Calculated properties

Crystal; Case; Theory; Remark; Result
cubic AlAs; chlorine diffusing interstitially, path: the lowest for long-range travel, charge +1; r²SCAN; not checked against measurements; "lowest principal component of the activation elastic dipole tensor, transition state minus the orientation average of the ground state (positive if the crystal expands) -0.4 eV; ΔP_2 (ΔP_1 ≤ ΔP_2 ≤ ΔP_3), principal values of the saddle-point elastic dipole minus the orientation-averaged ground-state dipole, positive = expansive 0.0 eV; largest principal value of the saddle-point elastic dipole tensor relative to the orientationally averaged ground-state dipole tensor (positive for lattice expansion) 5.0 eV"
OH-terminated α-cristobalite SiO2(101) bearing 4.9 single Si–OH groups per square nanometer; "C atom (in CH5AlN; bonded to 3 H and Al) of the adsorbed product of the step O-AlMe2* + NH3 → O-AlMe(NH2)* + CH4 (earlier: AlMe3 monomer binds at O-H and loses Me as CH4), coverage 0.61 per nm²"; r2SCAN ΔSCF on r2SCAN+rVV10 geometries; "not checked against measurements; the product may have lower forms"; "C 1s XPS chemical shift vs. gas-phase Al(CH3)3 (its C bonded to 3 H and Al) -0.42 eV; initial-state C 1s CLS (ref.: C bonded to 3 H and Al in gas-phase TMA, AlMe3) 0.08 eV; final-state (screening) part of the C 1s shift (relative to C bonded to 3 H and Al in gaseous AlMe3) -0.50 eV"
amorphous InGaZnO4; "O atom (bonded to 2 Ga and 1 Zn; 3.18 Å from the defect) at an O vacancy holding one H (charge -1; as H on metal; the missing O was bonded to 1 In, 1 Ga and 1 Zn; nearest metals Ga at 1.4 Å, In at 1.7 Å, Zn at 2.2 Å, Zn at 3.3 Å and In at 3.5 Å)"; r²SCAN; "not checked against measurements; a learned potential made the glass; metals trap two of the electrons, and in HSE06 such forms are almost never as stable as charge +1; without the cell's charged background, about 0.2 eV higher per unit of positive charge; with the core hole its sign may differ"; "O 1s binding energy shift without final-state effects, relative to the O average in the defect-free film -0.78 eV; initial-state O 1s core-level shift (CLS) from the same atom's binding energy in the pristine structure 0.02 eV"
rutile TiO2–HfO2 with (001) superlattice ordering; 1 and 1 cation planes in turn, stress-free, space group Cmm2, the ideal rutile cell's axes a ≤ b; r2SCAN+rVV10; "not checked against measurements; from finite fields, so perhaps 2-3% low"; "clamped-ion permittivity ε_∞,a 4.96; b-axis optical permittivity 4.96; high-frequency dielectric constant along c 5.37"